Simulation summary

According to r2SCAN, IrEuGe$_2$ [Cmcm] has a percent change of axes for 1 percent of volume (a) of 0.44, a percent change of axes for 1 percent of volume (b) of 0.18 and a percent change of axes for 1 percent of volume (c) of 0.38.
At the r2SCAN level, RhCaSr$_2$O$_6$ [P2$_1$/c] shows an energy of formation of -2.2 eV per atom.
According to r2SCAN+U, CaLaCrTiO6 [Pc] has a rms displacement at 298 K (Cr, a) of 0.053 Å, a rms displacement at 298 K (Cr, b) of 0.053 Å, a rms displacement at 298 K (Cr, c) of 0.053 Å, a rms displacement at 298 K (Ti, a) of 0.058 Å, a rms displacement at 298 K (Ti, b) of 0.059 Å and a rms displacement at 298 K (Ti, c) of 0.058 Å.
At the r2SCAN and r2SCAN+rVV10 level, BiMgSr$_2$Sb [Cmc2$_1$] (remark: signs depend on the cell's orientation) shows an electrons' part of the Pockels coefficient (r23) of 0.49 pm/V, an electrons' part of the Pockels coefficient (r42) of 0.47 pm/V, an electrons' part of the Pockels coefficient (r51) of -0.49 pm/V, an electrons' part of the Pockels coefficient (r33) of 0.68 pm/V and an electrons' part of the Pockels coefficient (r13) of -0.48 pm/V.